Computed values

H12Si108 model of a-Si:H with 10% H, reaction Si-H + H2O → Si-OH + H2 of one molecule with one Si-H bond, at one 1.49 Å bond picked as typical, with the attacked Si bonded to H at 1.49, H at 1.49, Si at 2.30 and Si at 2.30 Å, and the leaving H to 1 Si by rev-vdW-DF2 on r2SCAN+rVV10 geometries (remark: the same calculation in r2SCAN+rVV10 missed its lab check on reaction energies; a learned potential made the glass; some cells of the glass have a lower form) → energy of reaction (referenced to the free gas and pristine glass, with the byproduct desorbed to the gas phase, negative when favorable) -0.46 eV
amorphous TiO2 with 4.1 OH/nm², reaction MoOCl4 → MoOCl3* + Cl*, cell footprint 1.46 nm² by HSE06-D3(BJ)//r2SCAN+rVV10 (remark: not checked against measurements; one patch of a glass that a learned potential made) → final-state energy with products adsorbed, relative to reactants at infinite separation -1.74 eV
amorphous Si3N4 film surface with NH2 and NH site densities of 4.3 and 4.3 nm⁻², respectively, reaction N-H* + Ru(C6H6)(chd) → N-Ru(C6H6)(chd·H)* (Ru(C6H6)(chd) = (benzene)(1,3-cyclohexadiene)ruthenium) at a full inhibitor layer of acetylacetone (enol) (bound by Hacac + NH2* → C5H7O2* + NH3; 3.4 per nm²), less one molecule per cell,, cell footprint 1.16 nm² by r2SCAN+rVV10 (remark: not checked against measurements; a spectator ligand has slipped on or left its metal; its edge-sharing tetrahedra may be unusually reactive; one patch of a glass that a learned potential made; the slab has a lower form) → final-state energy with products adsorbed, relative to reactants at infinite separation 1.24 eV
reaction SiOCH(CH2N(CH3)2)(CH3)* → dmap* + Si* on Ni/Si-terminated NiSi(111), dmap: 1-dimethylamino-2-propoxide by rev-vdW-DF2 (remark: not checked against measurements) → reaction energy with each species adsorbed separately -0.19 eV
amorphous SiO2 with 4.1 OH/nm², reaction O-[C6H15Si]* + Hf(NMe2)4 → O-Hf(NMe2)3* + [C6H15Si]NMe2 (Hf(NMe2)4 = tetrakis(dimethylamido)hafnium) at a full inhibitor layer of butyl(dimethylamino)dimethylsilane (bound by SiMe2(nBu)(NMe2) + H* → SiC6H15* + C2H7N; 2.1 per nm²), cell footprint 1.45 nm² by ωB97M-V//r2SCAN+rVV10 (remark: not checked against measurements; one patch of a glass that a learned potential made; the slab has a lower form) → final-state energy with products adsorbed, relative to reactants at infinite separation 0.19 eV
bare W(110) surface, reaction [Cl]* + Hf(NMe2)4 → NMe2* + [Cl]Hf(NMe2)3 (Hf(NMe2)4 = tetrakis(dimethylamido)hafnium) at a full inhibitor layer of trichloro(propyl)silane (bound by Si(nPr)Cl3 → SiC3H7* + 3 Cl*; 1.3 per nm²), cell footprint 1.48 nm² by rev-vdW-DF2//r2SCAN+rVV10 (remark: not checked against measurements) → overall reaction energy, separated reactants to separated products -0.71 eV
the reaction Mo(C6H6)* → Mo* + C6H6* on Mo(321) by r2SCAN+rVV10//rev-vdW-DF2 (remark: this method puts whole depositions too far uphill) → reaction energy with each species adsorbed separately 0.16 eV
bare (100) face of TiN, reaction MoO2Cl2 → MoO2Cl* + Cl* at a full inhibitor layer of HCOOH (bound by HCOOH → CHO2* + ½ H2; 5.6 per nm²), less one molecule per cell,, cell footprint 1.78 nm² by r2SCAN+rVV10 (remark: not checked against measurements) → final-state energy with products adsorbed, relative to reactants at infinite separation -2.25 eV
reaction AlH(N(CH3)2)* → Al(N(CH3)2)* + H* on Al-terminated Al3Ti(110) by optB88-vdW//rev-vdW-DF2 (remark: this method puts whole depositions too far uphill) → reaction energy with each species adsorbed separately 0.56 eV
SiFI2* → SiFI* + I* on the Si-terminated TaSi2(10-12) surface by RPBE//rev-vdW-DF2 (remark: not checked against measurements; the surface itself rearranges) → reaction energy with each species adsorbed separately -0.08 eV
the reaction Co(tmeda)Cl2* + Si* → Co(tmeda)Cl* + SiCl* on Si-terminated CoSi2(111), tmeda: tetramethylethylenediamine by optB88-vdW//rev-vdW-DF2 (remark: this method puts whole depositions too far uphill) → reaction energy with each species adsorbed separately -0.98 eV
surface reaction CH3CNHCH3* → CH3CNHCH2* + H* on the Ni-terminated δ-Ni2Si(100) surface (axes b < a < c) by rev-vdW-DF2 (remark: not checked against measurements) → reaction energy with each species adsorbed separately 0.19 eV
the reaction Al(N(CH3)2)3* + RhCl(PF3)2* → Al(N(CH3)2)3Cl* + Rh(PF3)2* on Al/Rh-terminated RhAl(110) by optB88-vdW//rev-vdW-DF2 (remark: this method puts whole depositions too far uphill) → reaction energy with each species adsorbed separately -0.65 eV
surface reaction SiHCH2CHCH2_ads → SiCH2CHCH2_ads + H_ads on CoSi(100), Co/Si termination by r2SCAN+rVV10//rev-vdW-DF2 (remark: not checked against measurements; the slab's lower magnetic state isn't used) → reaction energy with each species adsorbed separately 0.31 eV
Ir(CH2CHCH2)(CO)* dissociation into Ir(CO)* and CH2CHCH2* on the Al/Ir-terminated IrAl(110) surface by r2SCAN+rVV10//rev-vdW-DF2 (remark: this method puts whole depositions too far uphill) → reaction energy with each species adsorbed separately 0.45 eV
bare Cu(111) surface, reaction OctSH → C8H17S* + H* (by S-H scission; OctSH = 1-octanethiol), cell footprint 1.48 nm² by optB88-vdW//r2SCAN+rVV10 (remark: not checked against measurements) → reaction energy before product desorption, relative to the separated reactants, with the surface annealed -1.88 eV
amorphous Ta2O5 with 4.7 OH per nm², reaction OH* + EtOH → OEt* + H2O (EtOH = ethanol), 1.27 nm² cell by r2SCAN+rVV10 (remark: not checked against measurements; one patch of a glass that a learned potential made; the slab has a lower form) → final-state energy with products adsorbed, relative to reactants at infinite separation -0.96 eV, overall reaction energy, separated reactants to separated products -0.31 eV, gaseous product desorption energy 0.65 eV
reaction Mo((CH3)3CN)2* → Mo(CH3C(CH2)(CH3)N)((CH3)3CN)* + H* on Mo/N-terminated β-Mo2N(001) by optB88-vdW//rev-vdW-DF2 (remark: this method puts whole depositions too far uphill; the program warned about an electronic state) → reaction energy with each species adsorbed separately 0.06 eV
amorphous Si2N2O with 1.7 NH2, 3.4 OH and 3.4 NH per nm², reaction O-H* + PH3 → O-PH2* + H2, 1.18 nm² cell by ωB97M-V//r2SCAN+rVV10 (remark: not checked against measurements; its edge-sharing tetrahedra may be unusually reactive; one patch of a glass that a learned potential made; the slab has a lower form) → overall reaction energy, separated reactants to separated products 0.15 eV
decomposition of adsorbed cyclo[CH2CH2CH2CHCH2CH2CHCH] to adsorbed 1,5-cyclooctadiene and adsorbed H on Rh(211), cod: 1,5-cyclooctadiene by optB88-vdW//rev-vdW-DF2 (remark: not checked against measurements) → reaction energy with each species adsorbed separately -0.52 eV
amorphous Al2O3 with 7.2 OH/nm², reaction OH* + tBuCOOH → O2CtBu* + H2O (tBuCOOH = pivalic acid), cell footprint 1.11 nm² by ωB97M-V//r2SCAN+rVV10 (remark: not checked against measurements; one patch of a glass that a learned potential made; the slab has a lower form) → final-state energy with products adsorbed, relative to reactants at infinite separation -1.39 eV, reaction energy including product desorption, relative to the separated reactants, with the surface annealed -0.53 eV
amorphous WO3 with 4.1 OH per nm² (a model of tungsten's native oxide), reaction [C2H3O2]* + HfCl4 → Cl* + [C2H3O2]HfCl3 at a full inhibitor layer of acetic acid (bound by AcOH + OH* → C2H3O2* + H2O; 3.4 per nm²), less one molecule per cell,, 1.46 nm² cell by r2SCAN+rVV10 (remark: not checked against measurements; in the adsorbed product the ligand only bridges to the surface; one patch of a glass that a learned potential made) → final-state energy with products adsorbed, relative to reactants at infinite separation -0.33 eV
SiF3N(CH3)2 dissociation into N(CH3)2 and SiF3 on the Si-terminated (011) surface of MnP-type RhSi (lattice axes b < a < c) by optB88-vdW//rev-vdW-DF2 (remark: not checked against measurements) → reaction energy with each species adsorbed separately -0.55 eV
BH* dissociation into B* and H* on F-covered Ir(211) (14.6 F atoms nm⁻²), 1.09 nm² of surface per periodic cell by rev-vdW-DF2 (remark: not checked against measurements; the layer rearranges into a higher form than its reference, and a lower one may exist; an adsorbed state may be short-lived; the layer has a lower arrangement that the search missed; the products may have a lower form, or attract) → reaction energy with each species adsorbed separately 1.05 eV
otherwise clean Ge(001)-(2×1) surface, reaction SiH2Cl* → SiH2* + Cl* (decomposition of an adsorbed fragment; the group's Cl moves to a surface Ge atom that is three or more bonds from its site, and its Si atom bonds to a surface Ge atom that is two bonds from its site) at the two atoms of one dimer (Ge-SiH2Cl and Ge-Cl), cell cross-section 2.56 nm² parallel to the surface by rev-vdW-DF2//r2SCAN+rVV10 (remark: not checked against measurements) → ΔE to the best-site product found 0.11 eV
the reaction SiH2N(CH3)2* → N(CH3)2* + SiH2* on Si-terminated Mo5Si3(110) by optB88-vdW//rev-vdW-DF2 (remark: not checked against measurements) → reaction energy with each species adsorbed separately -0.20 eV
amorphous HfO2 with 6.7 OH/nm², reaction [C4H9O3P]H* + MoCl5 → [C4H9O3P]MoCl4* + HCl at a full inhibitor layer of butylphosphonic acid (bound by BuPO3H2 + OH* → PC4H10O3* + H2O; 3.3 per nm²), less one molecule per cell,, cell footprint 1.19 nm² by r2SCAN+rVV10 (remark: not checked against measurements; one patch of a glass that a learned potential made) → overall reaction energy, separated reactants to separated products -0.12 eV
Al(CH3CH(CH2)CH3)(Me-amd)* → Al(CH3CH(CH2)CH3)* + Me-amd* on the Al/Co-terminated CoAl(110) surface, Me-amd: N,N'-dimethylacetamidinate by rev-vdW-DF2 (remark: this method puts whole depositions too far uphill) → reaction energy with each species adsorbed separately -0.13 eV
bare (001) face of TiSi2 in the C54 structure (Strukturbericht notation), reaction Ru(cymene)(chd) → Ru(chd)* + cymene* (Ru(cymene)(chd) = (1,3-cyclohexadiene)(p-cymene)ruthenium), cell footprint 1.57 nm² by rev-vdW-DF2//r2SCAN+rVV10 (remark: not checked against measurements; other bonds change too; the slab has a lower form) → reaction energy before product desorption, relative to the separated reactants, with the surface annealed -3.27 eV
transformation of surface-bound Ta(NH)F3 into surface-bound Ta(HF)NF2 on the nitrogen-terminated (10-11) face of epsilon-TaN by r2SCAN+rVV10//rev-vdW-DF2 (remark: this method puts whole depositions too far uphill) → reaction energy with each species adsorbed separately 1.76 eV
CH2OH* dissociation into CH2* and OH* on the Hf/N-terminated HfN(100) surface by rev-vdW-DF2 (remark: not checked against measurements; the program warned about an electronic state) → reaction energy with each species adsorbed separately -1.08 eV
the reaction Ru(CH3C(O)CHC(CH2)O)(acac)(CO)2* → Ru(acac)(CO)2* + CH3C(O)CHC(CH2)O* on Ru(0001), acac: acetylacetonate by rev-vdW-DF2 (remark: this method puts whole depositions too far uphill) → reaction energy with each species adsorbed separately -0.63 eV